Calculations on an In atom (neighbours O at 2.14, 2.17, 2.17, 2.22 and 2.52 Å; H at 1.83 Å; nearest metal Zn at 2.99 Å; 1.83 Å from the defect) at an O vacancy holding one H (charge -1; as H on metal; the missing O was bonded to 3 In; nearest metals In at 2.0 Å, In at 2.2 Å, In at 2.3 Å, Ga at 3.2 Å and Zn at 3.6 Å) in amorphous InGaZnO4 of low density (4.75 g/cm³) with r²SCAN (remark: such values missed their lab check, which had only other elements; a learned potential made the glass; it may ionize in a larger cell; metals trap two of the electrons, and in HSE06 such forms are almost never as stable as charge +1) yield an indium-115 quadrupolar coupling C_Q of 86 MHz and an EFG asymmetry parameter η of 0.47.